Computed values

PET-MAD, harmonic, on a structure that the potential relaxed and DFT didn't predicts that SrTiNb2N5 in P21/m, No. 11 has a lowest Γ-point optical phonon frequency from a machine-learned potential (negative if imaginary) of 31 cm^-1, a highest zone-centre mode wavenumber from an ML force field neglecting LO/TO splitting of 818 cm^-1, a minimum phonon frequency over cell-doubling q-points with a machine-learned interatomic potential (negative values denote imaginary frequencies) of -53 cm^-1, a MLIP minimum phonon frequency ω_min (negative if imaginary, otherwise 0) of -53 cm^-1 and a maximum phonon frequency (machine-learning potential) of 846 cm^-1.

PET-MAD, harmonic, on a structure that the potential relaxed and DFT didn't gives RhTiS3 in P21/m, No. 11 a lowest Γ-point optical phonon frequency from a machine-learned potential (negative if imaginary) of 112 cm^-1, a highest zone-centre mode wavenumber from an ML force field neglecting LO/TO splitting of 370 cm^-1, a minimum phonon frequency over cell-doubling q-points with a machine-learned interatomic potential (negative values denote imaginary frequencies) of 43 cm^-1, a MLIP minimum phonon frequency ω_min (negative if imaginary, otherwise 0) of 0 cm^-1, a maximum phonon frequency (machine-learning potential) of 375 cm^-1 and an average phonon frequency from a machine-learning interatomic potential of 234 cm^-1.

PET-MAD, harmonic, on a structure that the potential relaxed and DFT didn't gives Sn2NbTe6 in Pcc2 a lowest Γ-point optical phonon frequency from a machine-learned potential (negative if imaginary) of -2 cm^-1, a highest zone-centre mode wavenumber from an ML force field neglecting LO/TO splitting of 215 cm^-1, a minimum phonon frequency over cell-doubling q-points with a machine-learned interatomic potential (negative values denote imaginary frequencies) of -2 cm^-1 and a maximum phonon frequency (machine-learning potential) of 216 cm^-1.

PET-MAD, harmonic, on a structure that the potential relaxed and DFT didn't predicts that TaCO4 in P42/mnm, No. 136 has a lowest Γ-point optical phonon frequency from a machine-learned potential (negative if imaginary) of 20 cm^-1, a highest zone-centre mode wavenumber from an ML force field neglecting LO/TO splitting of 1763 cm^-1, a minimum phonon frequency over cell-doubling q-points with a machine-learned interatomic potential (negative values denote imaginary frequencies) of 8 cm^-1, a MLIP minimum phonon frequency ω_min (negative if imaginary, otherwise 0) of 0 cm^-1, a maximum phonon frequency (machine-learning potential) of 1763 cm^-1 and an average phonon frequency from a machine-learning interatomic potential of 507 cm^-1.